DFT results

SrCu₂GeSb₂ (P3̄m1) ((0001) biaxial strain, ε = -1%) was studied in HSE (remark: doubtful), where its calculated E_g equals 0.2 eV.

Sr₂Pt₄Si₃ (I4̄m2) ((100) biaxial strain, ε = -2%) was studied in MACE-MPA-0 (machine-learned potential), where its energy difference ΔE with respect to the unstrained lattice equals 9.233 meV per atom and its mean in-plane stress (negative in compression) equals -3.861 GPa.

Pr2Zr2O5S2 (I4/mmm) (at 5 GPa) was studied in GGA-PBEsol, where its a equals 3.912 Å, its cell length c equals 23.61 Å, its density equals 5.593 g/cc, its average nearest-neighbor distance equals 2.240 Å, its shortest S nearest-neighbour distance equals 2.815 Å and its largest S–ligand distance in the first coordination shell equals 3.433 Å.

TaFeP (Pnma) was studied in LAK, where its electronic density of states near the Fermi level (within about 0.4 eV) equals 0.326 states/eV per atom.

Within MACE-MPA-0+D3(BJ) (machine-learned potential), InSbS₃ (P3m1) is found to have a C44 of 10.54 GPa and a ν_VRH of 0.324.

Within r²SCAN, Cd4Sn2S3Se3 (Cm) is found to have a Θ_D (elastic) of 251.9 K.

TiCrIrZn (F-43m) (spins parallel) was studied in LDA, where its electronic density of states near the Fermi level (within about 0.4 eV) equals 0.445 states/eV per atom, its spin polarisation near the Fermi level equals -61.49 % and its largest local spin magnetic moment μ_spin equals 2.820 μB.

Within r2SCAN+rVV10, Bi4SSeTe4 (R3m) (-1% uniaxial strain along [11-20]) is found to have a calculated direct gap E_g,dir of 0.322 eV.

Within LDA, LuAP (LuAlO₃) (R3m) (lattice parameters set to BiAlO₃ values) is found to have a direction-averaged hole mass m_h (harmonic mean) of 1.042 m₀.

Within r2SCAN+D3(BJ), C13H10N4S5 (C2) is found to have a volume of 12 Å^3/atom.

Within PET-OMat-S (machine-learned potential), Pb3Ge5Se2Te6 (Cm) (remark: without LO-TO splitting) is found to have a highest phonon wavenumber at q = 0 (without LO–TO splitting) of 179 cm⁻¹.

Within HSE, AgZnTe₂ (I4̄2d) (uniaxial [110] strain of +3%) is found to have a calculated E_g of 0.0 eV.